Simulation summary

1. 4H-carborundum, P$_{C}$-C$_{i}$, polytype 4H, defect charge +1, C position with 4-fold Si coordination at 1.89 Å: r2SCAN meta-GGA (remark: such values missed their lab check) initial-state C 1s core-level binding energy shift relative to the pristine crystal for an atom 0.9 Å from the defect center 0.92 eV, initial-state C 1s core-level binding energy shift relative to the pristine crystal for an atom 2.2 Å from the defect center 0.65 eV, initial-state C 1s core-level binding energy shift relative to the pristine crystal for an atom 2.7 Å from the defect center 0.07 eV, initial-state C 1s core-level binding energy shift relative to the pristine crystal for an atom 2.8 Å from the defect center 0.27 eV, initial-state C 1s core-level binding energy shift relative to the pristine crystal for an atom 2.9 Å from the defect center 0.41 eV, initial-state C 1s core-level binding energy shift relative to the pristine crystal for an atom 3.1 Å from the defect center 0.53 eV
2. carbon in No. 227, C$_{i}$ defect, charge state -2: r2SCAN meta-GGA (remark: such values missed their lab check) initial-state C 1s core-level shift (CLS) in binding energy vs. pristine bulk, mean over 2 atoms 2.1 Å from the defect centre -1.73 eV, initial-state C 1s core-level binding energy shift relative to the pristine crystal for an atom 2.3 Å from the defect center -1.24 eV, C 1s binding energy shift from the defect-free crystal in the initial-state approximation, for one atom 2.4 Å from the defect centre (lower value of 2 site types at this distance) -2.42 eV, initial-state ΔE$_B$(C 1s) w.r.t. perfect crystal (avg. of 2 atoms at r = 2.4 Å from defect center, higher-valued of 2 site types at this r) -1.31 eV, initial-state ΔE$_B$(C 1s) w.r.t. perfect crystal (avg. of 2 atoms at r = 2.5 Å from defect center, lower-valued of 2 site types at this r) -1.56 eV, initial-state ΔE$_B$(C 1s) w.r.t. perfect crystal (avg. of 2 atoms at r = 2.5 Å from defect center, higher-valued of 2 site types at this r) -1.15 eV